Crystal & Space group & Case & Theory & Result \\
\hline
(100)-oriented tetragonal Ta₄AlSi surface & I422 & 6.2 Å thick layer & HSE12s & density of states within about 0.2 eV of the Fermi level 0.958 states/eV per atom \\
(100)-oriented tetragonal MnAu₂Ag surface & I4̄m2 & 6.0 Å thick layer & TASK & density of states within about 0.2 eV of the Fermi level 0.324 states/eV per atom; largest spin moment on one atom 4.548 μB \\